DFT (r2SCAN) predicts that a neutral O monovacancy in BaTa2V2O11 in R-3m, rhombohedral has a vacancy-induced change in total magnetic moment of 0.00 Bohr magnetons.
r²SCAN+U gives a neutral O monovacancy in CuCr2O7 (copper dichromate) in C2, monoclinic a vacancy-induced change in total magnetic moment of -2 Bohr magnetons.
DFT (r2SCAN) predicts that a neutral N monovacancy in Li7Sr2CuN4 in Imm2, orthorhombic has a vacancy-induced change in total magnetic moment of 0.00 Bohr magnetons.
DFT (r2SCAN) predicts that a neutral Si monovacancy in LiSi2N3 in Cmc21, orthorhombic has a vacancy-induced change in total magnetic moment of 0.00 Bohr magnetons.
DFT (r2SCAN) gives a neutral O monovacancy in Sb2O5 (antimony pentoxide) in C2/c, monoclinic a vacancy-induced change in total magnetic moment of 0.00 Bohr magnetons.
DFT (r2SCAN) predicts that a neutral Zn vacancy in L10 PtZn in P4/mmm has a vacancy-induced change in total magnetic moment of 0.00 Bohr magnetons.
DFT (r2SCAN) gives a neutral Cd monovacancy in K2CdThO4 in P2/m, monoclinic a vacancy-induced change in total magnetic moment of 2 Bohr magnetons.
r²SCAN+rVV10 predicts that a neutral Cd monovacancy in CsLaCdS3 in Cmcm, orthorhombic has a vacancy-induced change in total magnetic moment of 0.00 Bohr magnetons.
DFT (r2SCAN) predicts that a neutral O monovacancy in Ra2FeNbO6 in R-3m, rhombohedral has a vacancy-induced change in total magnetic moment of 0.00 Bohr magnetons.
r²SCAN+U predicts that a neutral O vacancy in Sr2CuFeO5 in Pmmm has a vacancy-induced change in total magnetic moment of 0.95 Bohr magnetons.
r²SCAN+rVV10 gives a neutral S vacancy in Tl2ZrS3 in P21/m a vacancy-induced change in total magnetic moment of 0.00 Bohr magnetons.
DFT (r2SCAN) gives a neutral O monovacancy in nordenskiöldine (CaSn(BO3)2) a vacancy-induced change in total magnetic moment of 0.00 Bohr magnetons.